{"compound": "V_O + NH complex near the a-ZrO2/a-Al2O3 interface", "system": "0.1 Å into the a-Al2O3 from interface 1", "method": "HSE06", "remark": "one site in one model; includes a wider rearrangement of the stack; a lower structure may be missing; not checked against measurements", "NH binding energy (positive = bound) vs. the free radical, charge state +2 before and after [eV]": 1.93, "binding energy of NH relative to the isolated radical (Fermi energy at the a-ZrO2 valence-band maximum, positive if favourable) [eV]": 1.93, "binding energy with respect to the gas-phase NH radical (positive when bound) for a Fermi level in the middle of the amorphous ZrO2 band gap [eV]": 3.68}
{"compound": "regular As-As bond with added NH near the interface of Al2O3 on As-terminated In0.5Ga0.5As(001)", "system": "1.2 Å beneath the top (001) surface of In0.5Ga0.5As, As-terminated, in contact with Al2O3, interface 1", "method": "HSE06", "remark": "one site in one model; a lower structure may be missing; the passivant doesn't stay bonded at the defect; includes a wider rearrangement of the stack; not checked against measurements", "NH binding energy (positive = bound) vs. the free radical, charge state +2 before and after [eV]": 3.51}